DFT results

At the r2SCAN+U level, K2NiPd2O6 [C2/m] shows a magnetic moment of 0.00 μB/atom.

According to r2SCAN+U, MgMnF4 [C2/c, #15] has a mean Bader basin volume (Mg) of 4.6 Å³, a mean Bader basin volume (Mn) of 10.1 Å³ and a mean Bader basin volume (F) of 13.5 Å³.